First-principles data

Crystal & Symmetry & System & Functional & Remark & Result \\
\hline
zinc-blende InP & F-43m & In on P's site, charge +3, spin 1/2, about Cs symmetry, nucleus: P with 4 In at 2.54 to 2.56 Å, 7.39 Å from the atom with the most spin, mean of 2 alike & PBEsol on HSE06 geometries & this charge is never the stable one & net spin on the atom (in its Voronoi cell) 0.017 electrons \\
ligand-exchange pathway from Co(CH$_2$CHCH$_2$)(CO)$_3$ + SiCl$_4$ to CoCl(CO)$_3$ + SiCl$_3$CH$_2$CHCH$_2$ in the gas phase & - & - & ωB97X-D3(BJ) & - & Co-Cl distance (new bond in the first product) 2.15 Å; Co-Cl Mayer bond order (new bond in the first product) 0.94; Hirshfeld charge on the Co in the first product 0.06 e; Si-C distance (new bond in the second product) 1.85 Å; Si-C Mayer bond order (new bond in the second product) 1.10; Hirshfeld charge on the Si in the second product 0.36 e \\
5-layer WS$_2$ with AbA BaB AcA BaB AbA stacking & - & site letters run upward through the stack, cations lowercase and anions uppercase & optB86b-vdW & not checked against measurements; this method probably binds layers somewhat too strongly & interlayer binding energy (per interface) 25.25 meV/Å² \\
bare (110) facet of GaP & - & etch step CF3I(g) → CF2 (on 1 Ga) + F (on 1 Ga) + I (on 1 P) (CF3I breaking its C-I bond), A = 1.25 nm² per surface cell & rev-vdW-DF2//r2SCAN+rVV10 & not checked against measurements & adsorption energy before reaction (negative if bound) -0.58 eV; reaction energy (from the separated reactants to the product) -0.39 eV \\
α-cristobalite SiO$_2$(101) slab with single (Q3) silanols at a coverage of 4.9 nm⁻² & - & C atom (in C8H19HfN2O2; bonded to 3 H and N; one of 2 alike) of the adsorbed product of the step O-Hf(NEtMe)3* + AcOH → O-Hf(NEtMe)2(OAc)* + HNEtMe (earlier: Hf(NEtMe)4 binds at O-H and loses NEtMe as HNEtMe), coverage = 0.61/nm2 & PBEsol ΔSCF on r2SCAN+rVV10 geometries & its lab check passed, but had no case like this; the product may have lower forms & core-level C 1s binding energy (from the vacuum level of the adsorbate-free surface, calibrated to one measured line) 290.54 eV \\
Mo diffusion along the coincidence interface of Ru(0001) with Si-terminated 3C-SiC(111) & - & 4:3 lattice match, 30° rotation, strains of 1.4% and 1.4% in SiC & RPBE & the same calculation in r2SCAN missed its lab check; an idealized interface & segregation energy from its most stable site in bulk Ru (negative if bound) -0.37 eV \\
a free-standing (001) film of 6 cation layers cut from polar orthorhombic (Pca21) Hf0.5Zr0.5O2 & - & polar axis c, Hf and Zr in alternate planes, 1×2 cell, with 2 × (OH⁻ added on the positive face and H⁺ added on the negative face), doped with 2 Ga for Hf and 1 O vacancy per 53 Å² cell, dopants in the outermost cation layer at the polarization's negative face & r2SCAN+rVV10 & not checked against measurements; includes a lasting rearrangement of the host & mean change on doping in the bond vectors of cation layer 1 (counted from the polarization's positive face) 0.00 Å; mean change on doping in the bond vectors of cation layer 2 (counted from the polarization's positive face) 0.01 Å; mean change on doping in the bond vectors of cation layer 3 (counted from the polarization's positive face) 0.02 Å; mean change on doping in the bond vectors of cation layer 4 (counted from the polarization's positive face) 0.06 Å; mean change on doping in the bond vectors of cation layer 5 (counted from the polarization's positive face) 0.19 Å; mean change on doping in the bond vectors of cation layer 6 (counted from the polarization's positive face) 0.67 Å \\
near-interface interstitial H atom in the pseudomorphic In$_{0.5}$Ga$_{0.5}$As-on-InP(001) stack & - & distance 1.1 Å into InP from interface 1, bonding: 1 P at q = +1, 2 In at q = -1 & HSE06 & one site in one model; shallow levels aren't counted; its depth differs with its charge & stable charge across the gap of In0.5Ga0.5As 1 e \\
reaction cyclo[C(CH3)(NCH3)N(CH3)SiH]* → SiHC(CH3)(NCH3)2* on Ni/Si-terminated NiSi(010) (axes b < a < c) & - & - & harmonic transition-state theory on optB88-vdW//rev-vdW-DF2 & the same calculation in rev-vdW-DF2 missed its lab check on barriers & log10 of the forward rate constant in s⁻¹ (200 °C) 10.7; log10 of the forward rate constant in s⁻¹ (300 °C) 11.1; log10 of the forward rate constant in s⁻¹ (400 °C) 11.4; log10 of the backward rate constant in s⁻¹ (300 °C) 9.4 \\
HfO$_2$(-111) (monoclinic, fluorinated surface, 18.3 F/nm²) & - & ligand transfer F* + CH3COOH → CH3COO* + HF, which hands CH3COO to a top Hf atom (originally bonded to 5 F and 3 O), A = 1.31 nm² per surface cell & ωB97M-V//r2SCAN+rVV10 & r2SCAN+rVV10 missed its lab check on barriers; a lower path may exist; other bonds change too; the saddle may be that of another motion; the starting site has a lower form; the surface is metastable, as it has a lower form & activation barrier (from the adsorbed state) 1.68 eV; transition-state energy (relative to the separated reactants) 0.19 eV; reverse barrier (from the adsorbed products) 0.83 eV \\
parallel bilayer of GaSe-type InTe in AbbA BccB stacking & - & site letters run upward through the stack, cations lowercase and anions uppercase & optB86b-vdW & not checked against measurements & calculated band gap 0.98 eV \\
free-standing ZrO$_2$ slab (parent phase: monoclinic P21/c, orientation: (010), cation layers: 5) & - & zero adsorbate coverage & r2SCAN+rVV10 & not checked against measurements & spacing between cation layers 1 and 2 (counted from the surface, mean of both faces) 2.404 Å; spacing between cation layers 2 and 3 (counted from the surface, mean of both faces) 2.641 Å \\
(0001)-oriented α-Al$_2$O$_3$ with a hydroxylated surface, 15.3 bridge-bonded OH per nm² & - & reaction O-H* + (O)2MoCl3* → (O)3MoCl2* + HCl (later ligand exchange; following O-H* + MoCl5 → O-MoCl4* + HCl and then O-H* + O-MoCl4* → (O)2MoCl3* + HCl; the grafted Mo is bonded to two O and one OH of the surface), lateral cell area of 1.37 nm² & transition-state theory on rev-vdW-DF2//r2SCAN+rVV10 & r2SCAN+rVV10 missed its lab check on barriers; a higher saddle may lie on the way; the products lie above the transition state & log10 of the rate constant of crossing the barrier in s⁻¹ (100 °C) 5.9; log10 of the rate constant of crossing the barrier in s⁻¹ (200 °C) 7.3; log10 of the rate constant of crossing the barrier in s⁻¹ (300 °C) 8.2; log10 of the rate constant of crossing the barrier in s⁻¹ (400 °C) 8.8 \\
Ga7AlAs8 & F-43m & Ba on Al's site, an ordered alloy & r2SCAN with HSE06 band edges & this method missed its lab check & highest stable charge 1 e; lowest stable charge -1 e \\
Ru(0001) with a (2×2) O adlayer at quarter-monolayer coverage in hcp hollows & - & band of the wag of CH2 bonded to C and Ru (mixed with the bend of CH bonded to two C and Pt; one mode per cell) at the reacting site after the step Pt(MeCp)Me3 → C9H15Pt* + H* (Pt(MeCp)Me3 dissociates at a C-H bond of the ring's methyl), A$_{cell}$ = 1.0 nm² & rev-vdW-DF2 & such values missed their lab check in r2SCAN+rVV10; the product may have lower forms & harmonic wavenumber 1049 cm-1 \\
bare Si(100) p(2×2) surface with tilted dimers & - & Si atom (in C8H21N2Si; bonded to H and 2 N, and to Si of the surface) of reacted SiH2(NHtBu)2 (split into C8H21N2Si (on Si) and H (on Si)), coverage = 0.42/nm2 & r2SCAN on r2SCAN+rVV10 geometries & other products may be lower & Bader charge of Si (ground state) 1.96 e; Bader charge of Si (with the core hole, counting its charge) 1.38 e; adsorbate's gain of Bader electrons with the core hole (which overstates the charge transfer) 0.72 \\
gas-phase protolysis Sc(Me-amd)Cp2 + HCl → ScCp2Cl + HMe-amd & - & HMe-amd: N,N'-dimethylacetamidine, Me-amd: N,N'-dimethylacetamidinate & transition-state theory with Eckart tunneling on ωB97M-V//ωB97X-D3(BJ) & this method missed its lab check on rates; overstated, as the saddle lies below the reactants & log10 of the rate constant in cm³ molecule⁻¹ s⁻¹ (100 °C, high-pressure limit) -13.7; log10 of the rate constant in cm³ molecule⁻¹ s⁻¹ (200 °C, high-pressure limit) -13.9; log10 of the rate constant in cm³ molecule⁻¹ s⁻¹ (300 °C, high-pressure limit) -14.1; log10 of the rate constant in cm³ molecule⁻¹ s⁻¹ (400 °C, high-pressure limit) -14.2 \\
reaction MoCp(CO)2(NO)* → Mo(CO)2(NO)* + (Cp)* on Mo(321) precovered with 10.8 O per nm² & - & lateral cell area: 1.67 nm² & r2SCAN+rVV10//rev-vdW-DF2 & the same calculation in rev-vdW-DF2 missed its lab check on clean surfaces' barriers; the surface itself rearranges; the layer rearranges into a higher form than its reference, and a lower one may exist; only an estimate, as no saddle converged & activation barrier from the adsorbed reactant 2.76 eV; energy of the transition state relative to the gas-phase reactant -0.88 eV \\
ligand-exchange pathway from Ta(C$_2$H$_5$)(CH$_3$)$_3$Cl + Zn(C$_2$H$_5$)$_2$ to Ta(C$_2$H$_5$)$_2$(CH$_3$)$_3$ + Zn(C$_2$H$_5$)Cl in the gas phase & - & - & PBE0-D3(BJ)//ωB97X-D3(BJ) & not checked against measurements & reaction enthalpy at 298 K 23.6 kJ/mol \\
the reaction Ir(CH2CHCHCH2)(Cp)* → Ir(CH2CHCHCH2)* + (Cp)* on Ir(211) & - & - & harmonic transition-state theory on rev-vdW-DF2 & this method missed its lab check on barriers; DFT didn't follow the whole path & log10 of the forward rate constant in s⁻¹ (200 °C) 12.3; log10 of the forward rate constant in s⁻¹ (300 °C) 12.4; log10 of the forward rate constant in s⁻¹ (400 °C) 12.4; log10 of the backward rate constant in s⁻¹ (300 °C, per site at unit coverages) -3.9 \\
amorphous InGaZnO_x (In/Ga/Zn molar ratio 2/1/3) & - & O atom (bonded to 1 In, 2 Ga and 1 Zn; 3.99 Å from the defect) at interstitial H (charge +1; as a hydroxyl; nearest metals Zn at 2.4 Å, In at 2.5 Å, Zn at 2.7 Å, In at 2.7 Å and Ga at 3.0 Å) & r²SCAN & such values missed their lab check; a learned potential made the glass; includes a lasting rearrangement of the glass & quadrupole coupling C_Q of ¹⁷O 2.97 MHz; field-gradient asymmetry η 0.83 \\
wurtzite GaN & - & Mn–F defect pair (Mn$_{\mathrm{Ga}}$–F$_{\mathrm{i}}$), charge 0, spin 3/2, about Cs symmetry, nucleus: Ga with 4 N at 1.94 to 1.98 Å, 3.22 Å from the atom with the most spin & r2SCAN on HSE06 geometries & - & quadrupole coupling eQVzz/h of ⁶⁹Ga 8.60 MHz; net spin on the atom (in its Voronoi cell) 0.011 electrons \\
the reaction AlH(N(CH3)3)* → Al(N(CH3)3)* + H* on Al-terminated NiAl(100) & - & - & r2SCAN+rVV10//rev-vdW-DF2 & the same calculation in rev-vdW-DF2 missed its lab check & activation barrier from the adsorbed reactant 0.39 eV \\
amorphous InGaZnO_x (In/Ga/Zn molar ratio 1/3/6) & - & Ga atom (bonded to 4 O at 1.81 to 1.87 Å), pristine, quenched model 8 & HSE06 on r2SCAN geometries & such values missed their lab check; a learned potential made the glass & quadrupole coupling C_Q of ⁷¹Ga 18.6 MHz \\
single Ga adatom on monolayer h-BN & - & - & transition-state theory on HSE06//r2SCAN+rVV10 with r2SCAN+rVV10's prefactor & the same calculation in r2SCAN+rVV10 missed its lab check on barriers; only a scale, as the barrier is under 3 kT & rate per path of hopping in the easiest direction (25 °C) 4.6e+11 s⁻¹; rate per path of hopping in the easiest direction (100 °C) 5.1e+11 s⁻¹; rate per path of hopping in the easiest direction (250 °C) 5.7e+11 s⁻¹; rate per path of hopping in the easiest direction (400 °C) 6.1e+11 s⁻¹ \\
cluster of 6 Ni atoms on the clean rutile TiO$_2$(110) surface & - & no reaction with the surface & r2SCAN+rVV10 & this method missed its lab check; depends on the slab's thickness & energy of the heaped or upright form less the flat-lying form -0.46 eV \\
Ti$_2$CN & I4$_1$/amd, tetragonal & vacancy-mediated Fe diffusion, ordered compound, not a random alloy, X_Ti–V_Ti pair (X = migrating atom) & PBEsol on r2SCAN geometries & the same calculation in r2SCAN missed its lab check; diffusion in real samples may be far faster & activation energy of diffusion with equilibrium vacancies (against bulk Ti) 9.54 eV \\
Si$_{30}$C$_{10}$O$_{55}$H$_{30}$ model of organosilicate glass (SiCOH) with a methyl-to-silicon ratio of 1:3 & - & reaction Si-O + CH3OH → Si-OCH3 + H-O of one molecule with one Si-O bond, after reaction at a typical 1.6 Å bond between the Si under attack (4 O neighbors) and the leaving O (2 Si neighbors, bond angle 147°) & r2SCAN+rVV10 & the glass is a bond-switching model & Bader charge of the attacked Si 3.26 e; Bader charge of the leaving O -1.45 e; Bader charge of the molecule's O -1.38 e; Bader charge of the transferred H 0.64 e \\
amorphous InGaZnO_x (In/Ga/Zn molar ratio 1/2/1) & - & Zn atom (bonded to 4 O at 1.88 to 2.17 Å), pristine, quenched model 7 & r²SCAN & such values missed their lab check; a learned potential made the glass & quadrupole coupling C_Q of ⁶⁷Zn -36.7 MHz; field-gradient asymmetry η 0.12 \\
adsorbate-free InN(11-20) & - & reaction Mg(C5H5)2(g) → MgC5H5* + C5H5* (dissociative adsorption; MgC5H5 goes to the N atom and C5H5 to the In atom) at two top atoms that face each other across a trough (bare In and bare N), lateral cell area of 1.40 nm² & rev-vdW-DF2//r2SCAN+rVV10 & not checked against measurements & adsorption energy before reaction (negative if bound) -1.73 eV; reaction energy (from the separated reactants to the product) -0.62 eV \\
Ti$_2$N & P4$_2$/mnm, tetragonal & Ga solute, chemical-potential range limited by precipitation of the pure elements or by vacancies forming spontaneously, without other compounds as competing phases & PBEsol on r2SCAN geometries & the same calculation in r2SCAN missed its lab check; this route is in doubt & equilibrium activation energy of diffusion by Ti vacancies, from its most stable site (Ti-rich) 6.55 eV; equilibrium activation energy of diffusion by Ti vacancies, from its most stable site (N-rich) 3.78 eV \\
substitutional Cu on the Al site at the Al$_3$Sc(111)/Ti(0001) coincidence interface & - & solute coverage 1 atom per 0.87 nm², 1:4 coincidence cell, 0° rotation, Ti strained -1.6% and -1.6% & PBEsol & not checked against measurements; an idealized interface, with no sites tried inside the Ti & segregation energy from a substitutional site in bulk Al3Sc (negative if bound) (most stable site) 0.26 eV \\